Simulation summary

reaction Si(CH3)(N(C(CH3)(NCH3))(CH3))* → SiN(C(CH3)(NCH3))(CH3)* + CH3* on Ir(111)
functional: r²SCAN+rVV10//rev-vdW-DF2
remark: not checked against measurements
reaction energy at infinite separation of the adsorbed species: 0.72 eV

scission of surface-bound CFC(O)CCO into surface-bound CFCO and CCO on Cu(111)
functional: optB88-vdW//rev-vdW-DF2
remark: not checked against measurements
reaction energy at infinite separation of the adsorbed species: 0.21 eV

formation of ScI₂* and CH₃C(CH₂)CH₃* from Sc(CH₃C(CH₂)CH₃)I2* on Al₃Sc(111) terminated by both Al and Sc atoms
functional: optB88-vdW//rev-vdW-DF2
remark: this method puts whole depositions too far uphill
reaction energy at infinite separation of the adsorbed species: 0.44 eV

scission of surface-bound CHNH₂ into surface-bound NH₂ and CH on Ru(101̄1)
functional: optB88-vdW//rev-vdW-DF2
remark: not checked against measurements
reaction energy at infinite separation of the adsorbed species: -1.24 eV

amorphous Si3N4 with 4.3 NH2 and 4.3 NH per nm², reaction N-H* + PH2(tBu) → N-PH2* + isobutane (PH2(tBu) = (tert-butyl)phosphine), 1.16 nm² cell
functional: HSE06-D3(BJ)//r²SCAN+rVV10
remark: not checked against measurements; its edge-sharing tetrahedra may be unusually reactive; one patch of a glass that a learned potential made; the slab has a lower form
adsorbed-product state energy with respect to the isolated reactants: -0.67 eV
net reaction energy with reactants and products at infinite separation: -0.29 eV
annealed-surface reaction energy, separated reactants to separated products: -0.43 eV
energy required to desorb the gaseous product: 0.38 eV

the reaction CH3CH* → CH3* + CH* on Mo/N-terminated β-Mo2N(001)
functional: r²SCAN+rVV10//rev-vdW-DF2
remark: not checked against measurements
reaction energy at infinite separation of the adsorbed species: -0.62 eV

Si₀.₅Ge₀.₅(100)-(2×1) with the dangling bond of each dimer atom saturated by one Cl, reaction SiH4 → SiH3* + H* (opening one of the surface's Si-Ge bonds), 1.22 nm² periodic slab model
functional: r²SCAN+rVV10
remark: not checked against measurements; one random arrangement of the alloy
adsorbed-product state energy with respect to the isolated reactants: 0.34 eV

reaction Ti(CH3)CpCl2* → TiCpCl2* + CH3* on Al-terminated Al3Ti(110)
functional: rev-vdW-DF2
remark: this method puts whole depositions too far uphill
reaction energy at infinite separation of the adsorbed species: -0.64 eV

reaction RhO(hfac)* → Rh(hfac)* + O* on Rh(111), hfac: hexafluoroacetylacetonate
functional: r²SCAN+rVV10//rev-vdW-DF2
remark: this method puts whole depositions too far uphill; the slab's lower magnetic state isn't used
reaction energy at infinite separation of the adsorbed species: 0.22 eV

amorphous SiO₂ with 4.1 OH/nm², reaction O-H* + MoO2Cl2 → O-MoO2Cl* + HCl at a full inhibitor layer of 1,3-diisopropylimidazol-2-ylidene (bound by IiPr + H* → C9H17N2*; 0.7 per nm²), 1.45 nm² periodic slab model
functional: r²SCAN+rVV10
remark: not checked against measurements; one patch of a glass that a learned potential made; the slab has a lower form
net reaction energy with reactants and products at infinite separation: -0.82 eV

clean W(110), reaction Hf(NMe2)4 → C8H23HfN4* + H* (by C-H scission; Hf(NMe2)4 = tetrakis(dimethylamido)hafnium) at a full inhibitor layer of ethanol (bound by EtOH → C2H5O* + ½ H2; 6.7 per nm²), 1.48 nm² periodic slab model
functional: rev-vdW-DF2//r²SCAN+rVV10
remark: not checked against measurements; a product has no bond to the surface, and might desorb; its electronic state is in doubt; the inhibitors move aside, over an unknown barrier
adsorbed-product state energy with respect to the isolated reactants: 0.55 eV

the reaction CH3CH(CH2)CH3* → CH3C(CH2)CH3* + H* on Al/Ir-terminated IrAl(110)
functional: rev-vdW-DF2
remark: not checked against measurements
reaction energy at infinite separation of the adsorbed species: -0.58 eV

surface reaction AlF(ads) → Al(ads) + F(ads) on Mo(111)
functional: RPBE//rev-vdW-DF2
remark: this method puts whole depositions too far uphill
reaction energy at infinite separation of the adsorbed species: 0.05 eV

Al(CH₃)₃Br* → Al(CH₃)₃* + Br* on the Al-terminated Al₃Ta(110) surface
functional: RPBE//rev-vdW-DF2
remark: this method puts whole depositions too far uphill
reaction energy at infinite separation of the adsorbed species: -0.21 eV

otherwise H-passivated Si(001) 2×1 strained −3.0% in plane, reaction Cl* + H* → HCl(g) (recombinative desorption) with one atom from each of two neighbouring top atoms that aren't dimerised (SiH-Cl and SiH-H), 2.22 nm² simulation cell
functional: HSE06-D3(BJ)//r²SCAN+rVV10
remark: not checked against measurements
reaction energy to the separated products: 0.86 eV
pre-desorption reaction energy (to adsorbed products): 0.70 eV
energy of desorption of the gaseous product: 0.16 eV

amorphous InGaZnO₄ with 6.9 OH/nm², reaction O-H* + O-AlCl2* → (O)2AlCl* + HCl (later ligand exchange; following O-H* + AlCl3 → O-AlCl2* + HCl; the grafted Al is bonded to one O and one OH of the surface), 1.16 nm² simulation cell
functional: ωB97M-V//r²SCAN+rVV10
remark: not checked against measurements; may be largely strain; one patch of a glass that a learned potential made; other bonds change too
reaction energy to the separated products: 1.85 eV